Calculations on substitutional N on an O site near the amorphous SiO₂/amorphous InGaZnO₄ interface (distance from interface 2 into the amorphous InGaZnO₄: 6.3 Å) with HISS (remark: one site in one model; the glass itself may hold the carrier; includes a wider rearrangement of the stack; the same calculation in HSE06 missed its lab check) yield a transition level above valence band of amorphous InGaZnO4 (+2/-1) of 2.83 eV.
Calculations on substitutional C on an O site near the amorphous Al₂O₃/amorphous InGaZnO₄ interface (distance from interface 2 into the amorphous InGaZnO₄: 6.3 Å) with TASK (remark: one site in one model; the glass itself may hold the carrier; includes a wider rearrangement of the stack; a lower state of another sort isn't counted; an unsure charge correction; the same calculation in HSE06 missed its lab check) yield a transition level above valence band of amorphous InGaZnO4 (+6/+4) of 2.39 eV.
Calculations on substitutional Ga on an Hf site near the amorphous HfO₂/amorphous InGaZnO₄ interface (distance to interface 2 = 5.9 Å, in a-HfO₂, O coordination number 7) with r²SCAN (remark: one site in one model; a metastable level in HSE06; the glass itself may hold the carrier; the same calculation in HSE06 missed its lab check) yield a transition level above valence band of amorphous InGaZnO4 (0/-1) of 0.36 eV.